Compound & Symmetry & Theory & Remark & Result \\
\hline
TmAgTe2 & P-3m1 & r²SCAN+rVV10 & - & highest lattice vibrational frequency 166 1/cm; highest LO phonon frequency at Γ 163 1/cm; centroid of the phonon DOS 90 1/cm; Debye temperature Θ$_{D}$ based on the mean phonon frequency ⟨ω⟩ 172 K; max. phononic bandgap width 0 1/cm; E$_{ZPE}$ 16.7 meV per atom \\
bismuth vanadium tetraoxide & Pnna, No. 52 & r²SCAN & - & highest lattice vibrational frequency 924 1/cm \\
terbium triformate & R3m, No. 160 & r²SCAN & - & highest lattice vibrational frequency 3067 1/cm; centroid of the phonon DOS 839 1/cm; Debye temperature Θ$_{D}$ based on the mean phonon frequency ⟨ω⟩ 1610 K; max. phononic bandgap width 1360 1/cm; E$_{ZPE}$ 156.1 meV per atom; isochoric specific heat capacity (298 K) 0.590 J/(g K) \\
Fe$_{5}$Si & P-3m1, No. 164 & r²SCAN & - & highest lattice vibrational frequency 369 1/cm; centroid of the phonon DOS 235 1/cm; Debye temperature Θ$_{D}$ based on the mean phonon frequency ⟨ω⟩ 450 K; max. phononic bandgap width 0 1/cm; E$_{ZPE}$ 43.7 meV per atom; isochoric specific heat capacity (298 K) 0.435 J/(g K) \\
K$_{2}$SbB$_{3}$O$_{8}$ & P2$_{1}$/c, No. 14 & r²SCAN & - & highest lattice vibrational frequency 1400 1/cm; highest LO phonon frequency at Γ 1394 1/cm; centroid of the phonon DOS 524 1/cm; Debye temperature Θ$_{D}$ based on the mean phonon frequency ⟨ω⟩ 1006 K; max. phononic bandgap width 147 1/cm; E$_{ZPE}$ 97.5 meV per atom \\
C$_{4}$H$_{6}$CoO$_{6}$ & P2$_{1}$/c, No. 14 & r²SCAN+U+rVV10 & - & highest lattice vibrational frequency 3313 1/cm; highest LO phonon frequency at Γ 3313 1/cm; centroid of the phonon DOS 1002 1/cm; Debye temperature Θ$_{D}$ based on the mean phonon frequency ⟨ω⟩ 1922 K; max. phononic bandgap width 1363 1/cm; E$_{ZPE}$ 186.3 meV per atom \\
SrZnVF$_{6}$ & P312, No. 149 & r²SCAN+U & - & highest lattice vibrational frequency 486 1/cm; highest LO phonon frequency at Γ 486 1/cm; centroid of the phonon DOS 247 1/cm; Debye temperature Θ$_{D}$ based on the mean phonon frequency ⟨ω⟩ 474 K; max. phononic bandgap width 46 1/cm; E$_{ZPE}$ 46.0 meV per atom \\
ordered SiSe$_{0.5}$S$_{1.5}$ & Cm, No. 8 & r²SCAN+rVV10 & - & highest lattice vibrational frequency 617 1/cm; highest LO phonon frequency at Γ 606 1/cm; centroid of the phonon DOS 281 1/cm; Debye temperature Θ$_{D}$ based on the mean phonon frequency ⟨ω⟩ 540 K; max. phononic bandgap width 31 1/cm; E$_{ZPE}$ 52.4 meV per atom \\
Ca2AuBi & Fm-3m & r²SCAN+rVV10 & may be too low, without LO-TO splitting & highest lattice vibrational frequency 225 1/cm \\
AgScTe$_{2}$ & P-42$_{1}$m, No. 113 & r²SCAN+rVV10 & - & highest lattice vibrational frequency 235 1/cm; highest LO phonon frequency at Γ 235 1/cm; centroid of the phonon DOS 114 1/cm; Debye temperature Θ$_{D}$ based on the mean phonon frequency ⟨ω⟩ 219 K; max. phononic bandgap width 14 1/cm; E$_{ZPE}$ 21.2 meV per atom \\
Rb3As & P63/mmc & r²SCAN+rVV10 & may be too low, without LO-TO splitting & highest lattice vibrational frequency 118 1/cm \\
Na$_{2}$Mg$_{2}$FeH$_{8}$ & Pbam, No. 55 & r²SCAN & - & highest lattice vibrational frequency 1860 1/cm; centroid of the phonon DOS 734 1/cm; Debye temperature Θ$_{D}$ based on the mean phonon frequency ⟨ω⟩ 1408 K; max. phononic bandgap width 195 1/cm; E$_{ZPE}$ 136.5 meV per atom; isochoric specific heat capacity (298 K) 1.04 J/(g K) \\
Cs2AgBiCl6 double perovskite & Fm-3m & r²SCAN+rVV10 & - & highest lattice vibrational frequency 286 1/cm; centroid of the phonon DOS 100 1/cm; Debye temperature Θ$_{D}$ based on the mean phonon frequency ⟨ω⟩ 193 K; max. phononic bandgap width 46 1/cm; E$_{ZPE}$ 18.7 meV per atom; isochoric specific heat capacity (298 K) 0.305 J/(g K) \\
CaMnGeO$_{4}$ & Pnma, No. 62 & r²SCAN+U & - & highest lattice vibrational frequency 804 1/cm; highest LO phonon frequency at Γ 804 1/cm; centroid of the phonon DOS 347 1/cm; Debye temperature Θ$_{D}$ based on the mean phonon frequency ⟨ω⟩ 666 K; max. phononic bandgap width 148 1/cm; E$_{ZPE}$ 64.6 meV per atom \\
BaAs$_{2}$O$_{6}$ & P-31m, No. 162 & r²SCAN & - & highest lattice vibrational frequency 771 1/cm; highest LO phonon frequency at Γ 771 1/cm; centroid of the phonon DOS 412 1/cm; Debye temperature Θ$_{D}$ based on the mean phonon frequency ⟨ω⟩ 790 K; max. phononic bandgap width 7 1/cm; E$_{ZPE}$ 76.5 meV per atom \\
Hg$_{3}$(AsO$_{4}$)Br & P2$_{1}$3, No. 198 & r²SCAN & - & highest lattice vibrational frequency 806 1/cm; highest LO phonon frequency at Γ 805 1/cm; centroid of the phonon DOS 258 1/cm; Debye temperature Θ$_{D}$ based on the mean phonon frequency ⟨ω⟩ 495 K; max. phononic bandgap width 242 1/cm; E$_{ZPE}$ 48.0 meV per atom \\